Cl_O defect in melt-quenched amorphous InGaZnO₄ (quench rate: 270 K/ps), at an O position whose bonds measured 1.87 and 1.98 Å to Zn and 2.08 and 2.22 Å to In before the defect was created | HSE06 (remark: a learned potential made the glass; not checked against measurements; one site in one model; includes a lasting rearrangement of the glass) | E_CBM - E(+/-) -0.29 eV
N-for-O substitution in amorphous In-Ga oxide with 1 In to every 5 Ga, O site originally coordinated by two Ga at 1.85 and 1.86 Å and one In at 2.18 Å | r2SCAN (remark: a learned potential made the glass; not checked against measurements, and a related check on crystals missed; the RPA puts such levels lower in energy; one site in one model) | E_CBM - E(+/-) 0.43 eV
F on O's site in amorphous In-Ga-Zn oxide (In:Ga:Zn = 2:1:1), at an O site originally bonded to Zn at 1.91 Å, Zn at 1.95 Å, In at 2.18 Å, In at 2.28 Å | HSE06 (relaxed in HSE06) (remark: a learned potential made the glass; not checked against measurements; one site in one model; includes a lasting rearrangement of the glass) | E_CBM - E(+/-) -1.07 eV
Pt adatom on a freestanding h-BN monolayer | r²SCAN+rVV10 (remark: the conduction band edge is a weakly bound state; such values missed their lab check) | E_CBM - E(+/0) 5.60 eV | E_CBM - E(0/-) 1.79 eV
O_i defect in amorphous In-Ga-Zn oxide, cation ratio In:Ga:Zn = 3:2:1, peroxide site, bond lengths at q = 0: O(1)–Ga 1.86 Å, O(1)–In 2.18 Å, O(2)–Ga 2.16 Å, O(2)–In 2.17 Å | r2SCAN (remark: a learned potential made the glass; not checked against measurements, and a related check on crystals missed; a single hole may be bound too weakly; one site in one model; includes a lasting rearrangement of the glass) | E_CBM - E(0/-) 0.28 eV | E_CBM - E(-/2-) 0.61 eV | E(0/-) - E_VBM 1.02 eV | E(-/2-) - E_VBM 0.68 eV
Cl_O in amorphous In-Ga-Zn-O (In:Ga:Zn = 1:2:1), O site, d(O–Ga) = 1.84, 1.93 Å, d(O–In) = 2.10 Å and d(O–Zn) = 2.30 Å in the defect-free cell | HSE06 (relaxed in HSE06) (remark: a learned potential made the glass; not checked against measurements; one site in one model; the ion has left its site, so it's more like an interstitial near a neutral vacancy; includes a lasting rearrangement of the glass) | E_CBM - E(+/-) -0.43 eV
interstitial H in amorphous In-Ga oxide (In:Ga = 3:1), 180-atom sample no. 6 | r2SCAN (remark: a learned potential made the glass; not checked against measurements; the RPA puts such levels lower in energy) | E_c − E(+1/-1) between the ground-state sites of the two charge states (q = -1: hydride only) -1.17 eV | E_C − ε(+1/-1) with each charge state at its lowest-energy site -0.90 eV
interstitial O in amorphous Ga2O3, mean over sites | DD-PBE0 (remark: a learned potential made the glass; not checked against measurements, and a related check on crystals missed) | E_CBM - E(0/2-) 2.19 eV | E(0/2-) - E_VBM 2.67 eV